{"formula": "BaBi2O6", "sg": "P-31m", "xc": "PBEsol", "formation enthalpy [eV atom⁻¹]": -1.43}
{"formula": "LaAgSeSO8", "sg": "P3m1", "xc": "r²SCAN", "formation enthalpy [eV atom⁻¹]": -1.66}
{"formula": "CoAl5 intermetallic", "sg": "I4/mcm", "case": "Cu at the Co position, 1 of 4 replaced", "xc": "LDA", "DOS near E_F (about ±0.4 eV) [states/eV per atom]": 0.326}
{"formula": "KMnCl3 (potassium manganese chloride)", "sg": "P-1", "case": "Cr at the Mn position, 1 of 6 replaced", "xc": "LDA", "calculated largest spacing between adjacent energy levels near the Fermi level [eV]": 0.945, "calculated energy of the lowest unoccupied state relative to the highest occupied state [eV]": 0.945}
{"formula": "Ta3Nb3Pt2", "sg": "R32", "case": "neutral Pt-on-Nb antisite, 32-atom cell", "xc": "OFR2", "DOS near E_F (about ±0.4 eV) [states/eV per atom]": 0.915}
{"formula": "In2Te (indium telluride)", "sg": "Cmcm", "case": "(100) slab, 6.5 Å thick", "xc": "r²SCAN", "DOS near E_F (about ±0.2 eV) [states/eV per atom]": 0.326}
{"formula": "Y2C3N6", "sg": "C2/m", "case": "As at the C position (site 2 of 2), 1 of 9 replaced", "xc": "PBEsol", "net spin magnetisation per cell [μ_B]": 1, "maximum spin magnetic moment on a single atom [μ_B]": 0.239}
{"formula": "HfGa2 intermetallic", "sg": "Cmmm", "case": "(100) slab, 5.9 Å thick", "xc": "r²SCAN", "avg. NN distance r_NN [Å]": 2.760, "geometric slab thickness excluding atomic radii [Å]": 4.366, "smallest interatomic separation [Å]": 2.702}